{"formula": "Ag1 Al1 Ba2 O4", "sg": "#123", "xc": "PBEsol", "Hill shear modulus [GPa]": 42.95, "aggregate Young's modulus Y (VRH) [GPa]": 112.9, "elastic modulus C11 [GPa]": 157.4, "elastic modulus C12 [GPa]": 84.23, "elastic modulus C13 [GPa]": 66.04}
{"formula": "As7 B1 In6", "sg": "#160", "xc": "PET-MAD-S 1.6 (machine-learned potential)", "Hill shear modulus [GPa]": 23.83, "aggregate Young's modulus Y (VRH) [GPa]": 62.91, "elastic modulus C11 [GPa]": 85.23, "elastic modulus C12 [GPa]": 46.38, "elastic modulus C13 [GPa]": 34.75, "elastic modulus C33 [GPa]": 125.8}
{"formula": "Sr2CoPd3Al4", "sg": "P-4m2", "xc": "PET-OMat-S (machine-learned potential)", "Hill shear modulus [GPa]": 25.19, "aggregate Young's modulus Y (VRH) [GPa]": 67.85, "elastic modulus C11 [GPa]": 109.6, "elastic modulus C12 [GPa]": 48.96, "elastic modulus C13 [GPa]": 63.32, "elastic modulus C33 [GPa]": 94.33}
{"formula": "Ta1 Zn3", "sg": "#187", "xc": "PET-OMat-S (machine-learned potential)", "Hill shear modulus [GPa]": 16.59, "aggregate Young's modulus Y (VRH) [GPa]": 47.15, "elastic modulus C11 [GPa]": 114.1, "elastic modulus C12 [GPa]": 112.8, "elastic modulus C13 [GPa]": 66.22, "elastic modulus C33 [GPa]": 176.6}
{"formula": "Mg1 Nb1 O6 Sr2", "sg": "#12", "xc": "MACE-MPA-0 (machine-learned potential)", "Hill shear modulus [GPa]": 42.27, "aggregate Young's modulus Y (VRH) [GPa]": 113.5, "VRH Poisson's ratio": 0.342, "polycrystalline P-wave velocity [km s⁻¹]": 6.018, "shear sound speed (polycrystalline) [km s⁻¹]": 2.948, "Debye temperature from elastic constants [K]": 416.4}
{"formula": "N1 Ti3", "sg": "#182", "xc": "GFN1-xTB (tight binding)", "Hill shear modulus [GPa]": 68.14, "aggregate Young's modulus Y (VRH) [GPa]": 182.1, "elastic modulus C11 [GPa]": 271.4, "elastic modulus C12 [GPa]": 145.2, "elastic modulus C13 [GPa]": 137.1, "elastic modulus C33 [GPa]": 287.1}
{"formula": "Nb1 W5", "sg": "#12", "xc": "PET-OMAD-S (machine-learned potential)", "Hill shear modulus [GPa]": 105.5, "aggregate Young's modulus Y (VRH) [GPa]": 279.8, "VRH Poisson's ratio": 0.326, "polycrystalline P-wave velocity [km s⁻¹]": 4.827, "shear sound speed (polycrystalline) [km s⁻¹]": 2.454, "Debye temperature from elastic constants [K]": 325.0}
{"formula": "Al4 In2 N5 P1", "sg": "#156", "xc": "MACE-MPA-0 (machine-learned potential)", "Hill shear modulus [GPa]": 51.57, "aggregate Young's modulus Y (VRH) [GPa]": 137.5, "elastic modulus C11 [GPa]": 206.1, "elastic modulus C12 [GPa]": 86.59, "elastic modulus C13 [GPa]": 102.3, "elastic modulus C33 [GPa]": 253.4}
{"formula": "Ga1 Ni9 Sc2", "sg": "#123", "xc": "MACE-MPA-0 (machine-learned potential)", "Hill shear modulus [GPa]": 71.61, "aggregate Young's modulus Y (VRH) [GPa]": 186.4, "elastic modulus C11 [GPa]": 225.4, "elastic modulus C12 [GPa]": 113.9, "elastic modulus C13 [GPa]": 128.4, "elastic modulus C33 [GPa]": 217.5}
{"formula": "Cd1 Ir1 Sn2", "sg": "#63", "xc": "PET-OMat-S (machine-learned potential)", "Hill shear modulus [GPa]": 35.87, "aggregate Young's modulus Y (VRH) [GPa]": 94.93, "VRH Poisson's ratio": 0.323, "polycrystalline P-wave velocity [km s⁻¹]": 3.628, "shear sound speed (polycrystalline) [km s⁻¹]": 1.854, "Debye temperature from elastic constants [K]": 222.2}
{"formula": "B6 Sr1", "sg": "#221", "xc": "r2SCAN", "Hill shear modulus [GPa]": 119.5, "aggregate Young's modulus Y (VRH) [GPa]": 284.5, "elastic modulus C11 [GPa]": 432.7, "elastic modulus C12 [GPa]": 13.07, "elastic modulus C44 [GPa]": 80.52, "VRH Poisson's ratio": 0.190}
{"formula": "Nb1 Pt2 W1", "sg": "#65", "case": "in the WMoPt2 lattice", "xc": "SevenNet-l3i5 (machine-learned potential)", "Hill shear modulus [GPa]": 78.43, "aggregate Young's modulus Y (VRH) [GPa]": 217.0, "VRH Poisson's ratio": 0.383, "polycrystalline P-wave velocity [km s⁻¹]": 4.817, "shear sound speed (polycrystalline) [km s⁻¹]": 2.095, "Debye temperature from elastic constants [K]": 282.6}
{"formula": "Cu3 Ti1 Zr2", "sg": "#123", "xc": "SevenNet-l3i5 (machine-learned potential)", "Hill shear modulus [GPa]": 29.89, "aggregate Young's modulus Y (VRH) [GPa]": 82.88, "elastic modulus C11 [GPa]": 140.8, "elastic modulus C12 [GPa]": 116.5, "elastic modulus C13 [GPa]": 109.7, "elastic modulus C33 [GPa]": 139.8}
{"formula": "LaRuZn4", "sg": "F-43m", "xc": "PET-OMAD-S (machine-learned potential)", "Hill shear modulus [GPa]": 26.24, "aggregate Young's modulus Y (VRH) [GPa]": 72.80, "elastic modulus C11 [GPa]": 151.2, "elastic modulus C12 [GPa]": 85.77, "elastic modulus C44 [GPa]": 22.62, "VRH Poisson's ratio": 0.387}
{"formula": "ordered Ba0.5Sr0.5CuSi", "sg": "#187", "xc": "PET-OMAD-S (machine-learned potential)", "Hill shear modulus [GPa]": 20.07, "aggregate Young's modulus Y (VRH) [GPa]": 53.67, "elastic modulus C11 [GPa]": 88.96, "elastic modulus C12 [GPa]": 60.61, "elastic modulus C13 [GPa]": 30.66, "elastic modulus C33 [GPa]": 80.29}
{"formula": "Ag1 Au2 Cu2 Zn2", "sg": "#12", "xc": "PET-OMAD-S (machine-learned potential)", "Hill shear modulus [GPa]": 26.99, "aggregate Young's modulus Y (VRH) [GPa]": 75.84, "VRH Poisson's ratio": 0.405, "polycrystalline P-wave velocity [km s⁻¹]": 3.662, "shear sound speed (polycrystalline) [km s⁻¹]": 1.462, "Debye temperature from elastic constants [K]": 203.3}